Calculated properties

[r2SCAN+rVV10] Na2AgSbCl6 [R3]: dNN(Sb–Cl) = 2.67 Å, dNN(Ag–Cl) = 2.68 Å, dNN(Na–Cl) = 2.72 Å
[r2SCAN] CrRh₂O₆ [P4₂/mnm]: dNN(Cr–O) = 1.89 Å, dNN(Rh–O) = 1.94 Å
[r2SCAN] AgAu₆ [R3̄]: NN Au–Au separation = 2.81 Å, NN Ag–Ag separation = 2.82 Å
[r2SCAN] RuRh₂Al₈ [Immm]: dNN(Ru–Al) = 2.54 Å, dNN(Rh–Al) = 2.55 Å
[r2SCAN+rVV10] Fr₂Au₂S₃ [C2/c]: NN S–S separation = 2.14 Å, dNN(Au–S) = 2.30 Å, dNN(Fr–S) = 3.55 Å
[r2SCAN] Nb₂RuPt₆ [C2/m]: dNN(Nb–Pt) = 2.66 Å, NN Pt–Pt separation = 2.68 Å, dNN(Nb–Ru) = 2.71 Å
[r2SCAN] Y₁₀Mg₃Ru [P6₃/mmc]: dNN(Y–Ru) = 2.80 Å, dNN(Y–Mg) = 3.13 Å
[r2SCAN] LuUCu₄Si₄ [P4/mmm]: NN Si–Si separation = 2.33 Å, dNN(Cu–Si) = 2.34 Å, dNN(Lu–Si) = 3.02 Å, dNN(U–Si) = 3.03 Å
[r2SCAN] La₅Au₃Al₁₇ [I4mm]: dNN(Au–Al) = 2.50 Å, NN Al–Al separation = 2.55 Å, dNN(La–Al) = 3.26 Å
[r2SCAN] Cr₃MnPd₁₂ [P4/mmm]: dNN(Cr–Pd) = 2.75 Å, NN Pd–Pd separation = 2.75 Å, dNN(Mn–Pd) = 2.76 Å
[r2SCAN+rVV10] Rb₃Sc₂TiSe₆ [C2/m]: dNN(Ti–Se) = 2.66 Å, dNN(Sc–Se) = 2.72 Å, dNN(Rb–Se) = 3.34 Å
[r2SCAN] Mg5CuGa4 [P4/mmm]: dNN(Mg–Cu) = 2.70 Å, dNN(Mg–Ga) = 2.89 Å